Simulation summary

Q: What does r2SCAN+rVV10 give for melt-quenched amorphous Sn22.1In7.5Ga6O64.4 (remark: a learned potential made the glass)?
A: The average Ga Born effective charge Z* is 3.05 e, the average In Born effective charge Z* is 3.39 e, the average O Born effective charge Z* is -2.08 e and the average Sn Born effective charge Z* is 4.09 e.

Q: What does r2SCAN+rVV10 give for Zr<sub>0.77</sub>Al<sub>0.12</sub>Ti<sub>0.11</sub>O<sub>1.94</sub> glass (remark: a learned potential made the glass)?
A: The average Al Born effective charge Z* is 3.12 e, the average O Born effective charge Z* is -2.51 e, the average Ti Born effective charge Z* is 4.72 e and the average Zr Born effective charge Z* is 5.18 e.